{"formula": "Sc2Ni2Sn", "sg": "P4/mbm, no. 127", "case": "(100) surface, 10.5-Å-thick slab", "xc": "DFT-LDA", "mean distance to the nearest neighbour [Å]": 2.538, "distance between the film's outermost nuclei [Å]": 9.005, "shortest distance between two atoms [Å]": 2.439}
{"formula": "MnO2", "case": "(100) film, about 9 Å thick, with S for the outermost O", "xc": "DFT-LDA", "mean distance to the nearest neighbour [Å]": 1.893, "height between the outermost atoms [Å]": 9.457, "distance from a replaced site to the nearest atom of the rest of the film [Å]": 2.189}
{"formula": "alpha-SnO", "sg": "P4/nmm", "case": "sheet, 3 layers", "xc": "PBE+D3(BJ)", "mean distance to the nearest neighbour [Å]": 2.237, "height between the outermost atoms [Å]": 11.91, "mean spacing of the layers [Å]": 4.783}
{"formula": "In3PAsSb", "sg": "Imm2, no. 44", "case": "(100) surface, 8.9-Å-thick slab", "xc": "r2SCAN meta-GGA", "mean distance to the nearest neighbour [Å]": 2.624, "distance between the film's outermost nuclei [Å]": 7.310, "shortest distance between two atoms [Å]": 2.523}
{"formula": "anhydrite (CaSO4)", "sg": "Cmcm", "case": "(001) surface, 7.0 Å film", "xc": "r2SCAN meta-GGA", "mean distance to the nearest neighbour [Å]": 1.612, "distance between the film's outermost nuclei [Å]": 5.877, "shortest distance between two atoms [Å]": 1.456}
{"formula": "FeB-type TiSi", "sg": "Pnma", "case": "(100) surface, 9.8 Å film", "xc": "DFT (PBE)", "mean distance to the nearest neighbour [Å]": 2.462, "distance between the film's outermost nuclei [Å]": 8.153, "shortest distance between two atoms [Å]": 2.384}
{"formula": "BiSb5Se3Te6", "sg": "Cm, no. 8", "case": "freestanding sheet, 2-layer slab", "xc": "r2SCAN+rVV10", "mean distance to the nearest neighbour [Å]": 2.980, "height between the outermost atoms [Å]": 17.32, "mean spacing of the layers [Å]": 10.20}
{"formula": "chalcopyrite MgSnAs2", "sg": "I-42d, no. 122", "case": "(110) surface, 10.8-Å-thick slab", "xc": "r2SCAN meta-GGA", "mean distance to the nearest neighbour [Å]": 2.585, "distance between the film's outermost nuclei [Å]": 9.358, "shortest distance between two atoms [Å]": 2.491}
{"formula": "Al2CO", "sg": "P-6m2", "case": "(11-20) surface, 5.2 Å film", "xc": "r2SCAN meta-GGA", "mean distance to the nearest neighbour [Å]": 1.924, "distance between the film's outermost nuclei [Å]": 3.660, "shortest distance between two atoms [Å]": 1.903}
{"formula": "RuIrNiCu", "sg": "Pmm2, no. 25", "case": "(110) surface, 4.4-Å-thick slab", "xc": "DFT (PBE)", "mean distance to the nearest neighbour [Å]": 2.530, "distance between the film's outermost nuclei [Å]": 2.334, "shortest distance between two atoms [Å]": 2.491}
{"formula": "TiPdSi2", "sg": "Pmn2_1, no. 31", "case": "(100) surface, 3.9-Å-thick slab", "xc": "DFT (PBEsol)", "mean distance to the nearest neighbour [Å]": 2.454, "distance between the film's outermost nuclei [Å]": 2.268, "shortest distance between two atoms [Å]": 2.424}
{"formula": "PbCdTe2", "sg": "R-3m", "case": "(11-20) surface, 9.0 Å film", "xc": "DFT (PBE)", "mean distance to the nearest neighbour [Å]": 2.875, "distance between the film's outermost nuclei [Å]": 7.691, "shortest distance between two atoms [Å]": 2.793}